Simulation summary

optB88-vdW run on monoclinic Al2InScN4 in C2/m finished: electron effective mass m* = 0.59 m_e
HISS run on orthorhombic ZnPd4La in Cmmm, biaxially strained by -1.5% in the (100) plane finished: lowest ω_opt(Γ) (< 0 if imaginary) = 53.09 cm⁻¹